## Σ5 [001] (740)/(810) asymmetrical tilt grain boundary in face-centered cubic rhodium
GGA-PBEsol results
remark: the same calculation in r2SCAN missed its lab check
γGB: 1.732 J m⁻²

## asymmetric 40.5° grain boundary (5 -14 3)/(-5 -13 6) (Σ23) in fcc Au
GGA-PBEsol results
remark: not checked against measurements; sensitive to the k-points
γGB: 0.58 J m⁻²

## asymmetric Σ11 (995)/(3̄ 3̄ 13) [11̄0] tilt grain boundary in face-centered cubic aluminum
GGA-PBEsol results
remark: the same calculation in r2SCAN missed its lab check; a lower structure may exist
γGB: 0.435 J m⁻²

## (013) twin boundary in MnP-type NiSi
GGA-PBEsol results
remark: not checked against measurements
γGB: 0.457 J m⁻²

## Σ29 (423)[11-2] symmetric tilt grain boundary in bcc W
RPBE results
remark: the same calculation in r2SCAN missed its lab check
γGB: 2.406 J m⁻²

## Σ51 (117)[1-10] symmetric tilt grain boundary in CsCl-type NiAl
GGA-PBEsol results
remark: not checked against measurements
γGB: 1.072 J m⁻²

## Σ25 (710)[001] symmetric tilt grain boundary in rock-salt TiN
r²SCAN results
remark: not checked against measurements
γGB: 2.053 J m⁻²
interface excess volume per area: 1.04 Å

## the asymmetric 44.4° grain boundary (1 -11 5)/(-1 -1 1) (Σ21) in CsCl-type RhAl
RPBE results
remark: not checked against measurements
γGB: 1.43 J m⁻²